Simulation summary

With PBEsol on HSE06 geometries, we obtain for Ti-site Mn in tetragonal SrTiO3 (No. 140) (q = -2, S = 5/2, approximately Ci symmetry) (remark: some of the distortion may be the host's own) a combined contribution of all manganese atoms to the net spin magnetisation of 4.18 electrons, a combined contribution of all oxygen atoms to the net spin magnetisation of 0.36 electrons, a combined contribution of all strontium atoms to the net spin magnetisation of 0.01 electrons and a combined contribution of all titanium atoms to the net spin magnetisation of 0.45 electrons.